Relaxed structures from a DFT study of the reaction SiH3CH3* → CH3* + SiH3* on Ru/Si-terminated CsCl-type RuSi(110) precovered with 6.2 CO per nm²

They can include metastable forms and reference structures, such as a clean host or a free molecule. Learned potentials proposed many of the starting structures, and made any amorphous part.

A slab (C6O6Ru32Si32), relaxed in rev-vdW-DF2 with the first 32 atoms held:
76
Lattice="10.1525 0 0 -3.3842 9.5719 0 0 0 22.5" pbc="T T F"
Ru 0.846 1.196 6
Si 3.384 1.196 6
Ru 5.922 1.196 6
Si 8.46 1.196 6
Si 0 3.59 6
Ru 2.538 3.59 6
Si 5.076 3.59 6
Ru 7.614 3.59 6
Ru -0.846 5.982 6
Si 1.692 5.982 6
Ru 4.23 5.982 6
Si 6.768 5.982 6
Si -1.692 8.375 6
Ru 0.846 8.375 6
Si 3.384 8.375 6
Ru 5.922 8.375 6
Si 0 0 8.072
Ru 2.538 0 8.072
Si 5.076 0 8.072
Ru 7.614 0 8.072
Ru -0.846 2.393 8.072
Si 1.692 2.393 8.072
Ru 4.23 2.393 8.072
Si 6.768 2.393 8.072
Si -1.692 4.786 8.072
Ru 0.846 4.786 8.072
Si 3.384 4.786 8.072
Ru 5.922 4.786 8.072
Ru -2.538 7.179 8.072
Si 0 7.179 8.072
Ru 2.538 7.179 8.072
Si 5.076 7.179 8.072
Ru 0.893 1.163 10.118
Ru 5.875 1.23 10.118
Si 8.46 1.197 10.133
Ru 7.542 3.643 10.135
Ru 5.995 8.322 10.135
Si 3.384 1.196 10.159
Si -0.02 3.556 10.159
Ru 2.534 3.593 10.175
Si 5.069 3.593 10.167
Ru -0.82 5.96 10.167
Si 1.692 5.982 10.163
Ru 4.203 6.005 10.167
Si 6.768 5.982 10.157
Si -1.685 8.371 10.167
Ru 0.85 8.372 10.175
Si 3.404 8.409 10.159
Ru 7.671 0.01 12.074
Ru 9.25 2.383 12.074
Si 5.152 0.042 12.197
Si 1.616 2.351 12.197
Si 8.464 4.741 12.199
Si 3.372 4.823 12.198
Si 0.011 7.142 12.197
Si 5.071 7.223 12.199
Si -0.017 0.049 12.314
Ru 2.499 0.028 12.303
Si 6.785 2.345 12.314
Ru 4.268 2.363 12.303
Ru 0.882 4.731 12.348
Ru 5.854 4.831 12.315
Ru -2.472 7.132 12.315
Ru 2.502 7.234 12.348
C 3.963 2.552 14.177
C 0.717 4.688 14.236
C 5.997 4.712 14.211
C 2.659 7.283 14.236
C 7.532 7.253 14.211
C -0.582 9.408 14.177
O 3.754 2.677 15.305
O -0.374 9.279 15.305
O 6.092 4.625 15.357
O 0.614 4.654 15.385
O 2.756 7.321 15.386
O 7.432 7.339 15.356
